When 2H-germanium (+3% uniaxial strain along [11-20], other dimensions held) is calculated with GFN1-xTB (tight binding), the strain-induced change in total energy is 7.472 meV/atom and the applied uniaxial stress (σ > 0 for tension) is 3.147 GPa.